First-principles data

rVV10 run on monoclinic La2SeSAt2 in Cm, monoclinic finished: maximum phonon frequency at Γ (simulation cell) = 239.2 1/cm, ΔH_mix relative to LaSAt (R-3m) and LaSeAt (R-3m) = 12.39 meV/atom
r2SCAN run on L11 NiCu finished: maximum phonon frequency at Γ (simulation cell) = 294.7 1/cm
PET-MAD-S 1.6 (machine-learned potential) run on orthorhombic Cs2SeF2BrCl3 in Fmm2, orthorhombic finished: maximum phonon frequency at Γ (simulation cell) = 433.4 1/cm
PBEsol run on tetragonal AgK2F5 in P4/mmm, tetragonal finished: maximum phonon frequency at Γ (simulation cell) = 516.6 1/cm
r2SCAN run on monoclinic InNa5O4 in C2/m, monoclinic finished: maximum phonon frequency at Γ (simulation cell) = 524.8 1/cm
PET-OMat-S (machine-learned potential) run on orthorhombic SrO2 in Pna21, orthorhombic finished: maximum phonon frequency at Γ (simulation cell) = 839.8 1/cm
PET-OMat-S (machine-learned potential) run on tetragonal CuNiRuTi3 in P4mm, tetragonal finished: maximum phonon frequency at Γ (simulation cell) = 295.7 1/cm
PET-OMat-S (machine-learned potential) run on MgCd2Se3 in Cc finished: maximum phonon frequency at Γ (simulation cell) = 272.8 1/cm, ΔH_mix relative to CdSe (F-43m) and MgSe (F-43m) = 1.016 meV/atom